tin silicide SnSi3 (R-3m) | HSE06 hybrid DFT | theoretical energy band gap 0.64 eV